Calculated properties

- initial complex formed between Rh(NH2)2F4 and NH3 in the gas phase before protolytic cleavage to Rh(NH2)3F3 and HF, quartet: PW6B95-D3(BJ)//ωB97X-D3(BJ) (remark: not checked against measurements) enthalpy change from the free reactants at 298 K -33.6 kJ mol⁻¹
- o-Hf0.5Zr0.5O2(100) on a-SiO2, Zr atom (bonded to 6 O at 2.08 to 2.45 Å and 1 F at 2.16 Å; bonded to the added F; 1.8 Å into the orthorhombic Hf0.5Zr0.5O2 from the interface) at an O vacancy with added F (charge -1; 0.7 Å into the orthorhombic Hf0.5Zr0.5O2 from the interface) in a stack: HSE06 ΔSCF (remark: atoms' shifts narrowly missed their lab check; one small model of the interface; the alloy is an ordered stand-in) zirconium 3d binding-energy shift relative to the mean line inside defect-free orthorhombic Hf0.5Zr0.5O2 -2.55 eV
- RuTi (space group Pm-3m), Ge migration by the vacancy mechanism, on Ti's site, paired with a vacancy of Ti: RPBE on r²SCAN geometries (remark: not checked against measurements; an upper bound; activation energies built on it missed their lab check) migration energy for three-dimensional diffusion 2.51 eV, peak energy of the highest impurity–vacancy exchange step, measured from the most strongly bound impurity–vacancy pair 1.70 eV
- gaseous AlMe3(PMe3), name: trimethyl(trimethylphosphine)aluminium: binary-encounter-Bethe (BEB) theory on G0W0 levels//ωB97X-D3(BJ) (remark: not checked against measurements) electron-impact TICS at 10 eV 0.428 Å², electron-impact TICS at 12 eV 1.53 Å², electron-impact TICS at 15 eV 4.62 Å², electron-impact TICS at 20 eV 11.1 Å², electron-impact TICS at 30 eV 20.0 Å², electron-impact TICS at 50 eV 26.4 Å²
- amorphous oxide with a metal composition of In:Ga:Zn = 2:1:3, H atom (of a hydroxyl; nearest O at 1.013 and 1.49 Å; its O has Zn at 1.98 Å (which has 4 O), In at 2.17 Å (6 O), Zn at 2.19 Å (5 O)) at interstitial H (charge +1; as a hydroxyl; nearest metals Zn at 2.4 Å, Zn at 2.5 Å, In at 2.5 Å, Ga at 2.7 Å and In at 2.7 Å): HSE06 on r²SCAN geometries (remark: such values missed their lab check, which had only other elements; a learned potential made the glass; includes a lasting rearrangement of the glass) ²H quadrupole coupling C_Q (eQV_zz/h) 0.157 MHz, EFG asymmetry parameter η 0.13
- MgO, Na_Mg-Na_Mg associate, charge 0, spin 1, about D2h symmetry, nucleus: Mg with 6 O at 2.07 to 2.19 Å, 2.19 Å from the atom with the most spin, mean of 4 alike: DD-PBE0 on HSE06 geometries (remark: HSE06, which gave the structure, may spread the hole too far; the isotropic part lacks core polarization) ²⁵Mg Fermi contact term a_iso 0.90 MHz, ²⁵Mg axial hyperfine parameter b (A∥ = a + 2b) -0.11 MHz
- hydrogen-passivated Ge(100)-2×1 surface with a single H on every dimer atom, N atom (in C6H14N; bonded to 2 C, and to Ge of the surface) of the adsorbed product of the step Ge-H* + SiH3(NiPr2) → Ge-NiPr2* + SiH4, coverage 0.78 per nm²: r²SCAN ΔSCF on r²SCAN+rVV10 geometries (remark: not checked against measurements; the product may have lower forms) chemical shift of the nitrogen 1s binding energy relative to nitrogen bound to 2 C and Si in SiH3(NiPr2) vapour -1.58 eV, initial-state effect on the N 1s BE shift relative to the N atom bonded to 2 C and Si in SiH3(NiPr2) vapor 0.56 eV, relaxation part of the N 1s core-level binding-energy shift relative to N with 2 C and Si neighbors in isolated gas-phase SiH3(NiPr2) -2.14 eV
- reaction HfH(Cp)* → HfH* + (Cp)* on Hf/N-terminated HfN(100): optB88-vdW//rev-vdW-DF2 (remark: the same calculation in rev-vdW-DF2 missed its lab check) intrinsic activation energy of the surface step, from the adsorbed reactant 1.75 eV
- β-Si3N4(0001) with 6.0 NH2 and 6.0 NH per nm², etch step (*N)2(*NH)ZrF + HF(g) + H2O(g) → (*N)2ZrF2···*NH2 + H2O(g) (HF adding across the Zr-N back bond (to *NH), with H2O as the proton's relay; Zr in place of the reacting Si atom; the site also has a dative bond to *NH), 1.50 nm² cell: r²SCAN+rVV10 (remark: this method missed its lab check on barriers; a proton is already shared or passed in the adsorbed state) energy barrier from the adsorbed reactants to the transition state 0.51 eV
- BaTiO3 (space group P4mm), tetragonal perovskite structure, in shear on (011) along [100], other stresses relaxed: GGA-PBEsol (remark: in r2SCAN the structure is unstable, or nearly so, even before it's strained; the structure may change to another form before the highest stress) Cauchy shear stress τ under 15.8% shear deformation 13.0 GPa, Cauchy shear stress τ under 17.5% shear deformation 13.2 GPa, Cauchy shear stress τ under 19.2% shear deformation 12.8 GPa, Cauchy shear stress τ under 21% shear deformation 12.2 GPa
- the gas-phase protolysis Cu(acac)2 + H2O2 → Cu(acac)(OOH) + Hacac, Hacac: acetylacetone (enol), acac: acetylacetonate: PBE0-D3(BJ)//ωB97X-D3(BJ) (remark: the same calculation in ωB97M-V missed its lab check on transition metals' reaction enthalpies) ΔH_rxn at 298 K 74.4 kJ mol⁻¹
- protolytic elimination of HF from TiFI3 + HI to form TiI4 in the gas phase: transition-state theory with Eckart tunneling on r²SCAN-D4//ωB97X-D3(BJ) (remark: the same calculation in ωB97M-V missed its lab check on rates) log10(k_∞/cm³ molecule⁻¹ s⁻¹) at 100 °C -22.4, log10(k_∞/cm³ molecule⁻¹ s⁻¹) at 200 °C -20.6, log10(k_∞/cm³ molecule⁻¹ s⁻¹) at 300 °C -19.4, log10(k_∞/cm³ molecule⁻¹ s⁻¹) at 400 °C -18.5
- MoSi2 (space group I4/mmm, No. 139), Rh diffusion via vacancies, starting from Rh on Si's site and a vacancy of Si, whose lowest pair has Rh moved to Mo's site: r2SCAN meta-GGA (remark: this method missed its lab check; may not be converged with the cell's size; an upper bound) diffusion activation energy at constant vacancy concentration 0.34 eV
- cleavage of the Mo–O bond by aqueous OH⁻ in the MoO2(OH)-OMoO2OH cluster model of MoO3, 1 further explicit water, etchant at 1 mol/L, hydrolysis: ωB97M-V/SMD//B3LYP-D4 (remark: this method missed its lab check; the metal has fewer neighbors than in many solids, so may react far more easily than its film; the metal may hold too few waters; with so few waters the barrier may be far off; ωB97M-V's barriers on metals are below measured ones; forms with a further bridge, which can be much lower, were left out) ΔG‡(25 °C, largest rise from reactants or any earlier minimum) 11.5 kJ mol⁻¹, log10 of the per-bond transition state theory rate in s⁻¹ at 25 °C in 1 M etchant 10.8
- α-quartz SiO2 (space group P3_221, No. 154), Ge_Si-Sn_Si associate, charge -1, spin 1/2, about C1 symmetry, nucleus: O with 1 Si at 1.59 Å and 1 Sn at 2.02 Å, 2.02 Å from the atom with the most spin: PBEsol on HSE06 geometries (remark: a lower, rearranged state exists) a_iso(¹⁷O) -110 MHz, ¹⁷O dipolar hyperfine coupling T (A∥ = a_iso + 2T) -24.0 MHz, atomic spin population (Voronoi partitioning) 0.158 electrons
- amorphous HfO2 bearing 6.7 OH groups per square nanometer, Si atom (bonded to 3 H and Cl, and to O of the surface) of intact adsorbed SiH3Cl, coverage 0.84 per nm²: HSE06 ΔSCF on r²SCAN+rVV10 geometries (remark: its lab check passed, but had no case like this; one small patch, and a learned potential made the glass; at best metastable, as a reacted form is lower) Si 2p3/2 binding energy (referenced to the vacuum level of the adsorbate-free surface, calibrated to one measured line) 105.79 eV